CH3CH2OH adsorbed on the Ru(0001) surface with 1.9 preadsorbed Cp ligands per nm² (1.59 nm² cell) was studied in r²SCAN+rVV10//rev-vdW-DF2 (remark: the same calculation in rev-vdW-DF2 missed its lab check on clean surfaces; the clean surface's cell may differ in width), where its ΔE_ads relative to the clean surface (positive = weaker adsorption) equals 0.17 eV. Al(CH3)3 on CH3-precovered Mo(110) (3.6 CH3/nm²) (1.12 nm² cell) was studied in RPBE//rev-vdW-DF2 (remark: the same calculation in rev-vdW-DF2 missed its lab check on clean surfaces; an adsorbed state may be short-lived), where its ΔE_ads relative to the clean surface (positive = weaker adsorption) equals 0.62 eV. Al(C2H5)3/RuAl(100) (Al termination, C2H5 precoverage 4.7 nm⁻²) (1.07 nm² cell) was studied in optB88-vdW//rev-vdW-DF2 (remark: the same calculation in rev-vdW-DF2 missed its lab check on clean surfaces; it binds differently on the clean surface), where its ΔE_ads relative to the clean surface (positive = weaker adsorption) equals 0.76 eV. Within rev-vdW-DF2, SiH4* on acac-precovered NiSi(111) (mixed Ni–Si termination, 1.9 acac ligands/nm²) (1.54 nm² cell, acac: acetylacetonate) (remark: this method missed its lab check on clean surfaces; the clean surface's cell may differ in width) is found to have a ΔE_ads relative to the clean surface (positive = weaker adsorption) of -0.04 eV.